Simulation summary

compound & system & functional & remark & ΔE$_{vac}$ relative to the adsorbate-free surface [eV] \\
\hline
hydroxylated α-cristobalite SiO$_{2}$(101) (single silanols, 4.9 OH/nm²) & reacted atomic F (turned into HF (with H from the slab, with no bond to the surface)), surface concentration Γ = 0.61 nm⁻² & r²SCAN on r²SCAN+rVV10 geometries & other products may be lower & 0.15 \\
fluorinated (001)-oriented m-HfO$_{2}$ slab with 7.6 bridge-bonded F atoms per nm² & intact adsorbed H2O2, surface concentration Γ = 0.95 nm⁻² & r²SCAN on r²SCAN+rVV10 geometries & one of several forms of this termination; the surface is metastable, as it has a lower form & -0.11 \\
β-Si$_{3}$N$_{4}$(0001) surface with 6.0 OH and 6.0 NH groups per nm² & intact adsorbed AlMe3, surface concentration Γ = 0.67 nm⁻² & r²SCAN on r²SCAN+rVV10 geometries & the surface is metastable, as it has a lower form & 0.06 \\
clean (100) surface of germanium with p(2×2) ordering of buckled dimers & intact adsorbed O2, surface concentration Γ = 0.78 nm⁻² & r²SCAN on r²SCAN+rVV10 geometries & at best metastable, as a reacted form is lower & 0.50 \\